Computed values

18H-SiC [P3m1]
functional: PBEsol
cell length a: 3.080 Å
c-axis lattice parameter: 45.36 Å
density: 3.216 g/cc
average nearest-neighbor distance: 1.886 Å
smallest separation between any silicon atom and another atom: 1.885 Å
expt.: a = 3.08, c = 47.85 Å (19H); SiC (phase not stated): density = 3.21 g/cm³ (300 K)